First-principles data

With r2SCAN+rVV10, we obtain for the band of the Si-O stretch of OH bonded to Si (mixed with the bend of OH bonded to Si; motion of the slab's own bonds; one mode per cell) at the reacting site before the step Hf-O-H* + Ti(OMe)4 → Hf-O-Ti(OMe)3* + MeOH (earlier: HfCl4 binds at O-H and loses Cl as HCl, then H2O replaces the grafted group's Cl with OH, releasing HCl (three times)) on α-cristobalite SiO₂(101) slab bearing 4.9 single silanols (≡Si-OH) per square nanometer of surface (slab model with a cell area of 1.6 nm²) (remark: such values missed their lab check in r2SCAN+rVV10) a harmonic frequency of 934 cm⁻¹.